[DFT (r2SCAN)] AlCuMn₂(111) [Fm3̄m]: work function = 3.96 eV
[DFT (r2SCAN)] N₂Nb₅ [R3̄m]: crystal density = 8.09 g cm⁻³, energy relative to competing phases = 187 meV per atom, E_coh = 6.68 eV/atom, total density of states (TDOS) at E_F = 0.59 per eV per atom
[r²SCAN+rVV10] V2AlAs3 [Amm2]: magnetization M = 0.00 μ_B/atom
[DFT (r2SCAN)] ScSiTi [I4/mmm]: ΔE_f = -0.72 eV/atom
[r²SCAN+rVV10] Ta2SiO7 [P-1]: ΔE_f = -3.09 eV/atom
[DFT (r2SCAN)] B₄CTi₃ [P6₃/mmc]: theoretical band gap = 0.00 eV
[DFT (r2SCAN)] Fe₂InTh₂ [Cmmm]: ΔE_f = -0.12 eV/atom
[r²SCAN+U] LiCuMn2O4 [C2/m]: G = 53 GPa, modulus of elasticity in tension = 138 GPa